DFT results

tetragonal CoNi2RuSi8 in P4/mmm
functional: RPBE
remark: doubtful: it includes the strain energy of another functional's geometry
energy of mixing from Ni3RuSi8 and Co3RuSi8 in the Pm-3m structure: -8.985 meV/atom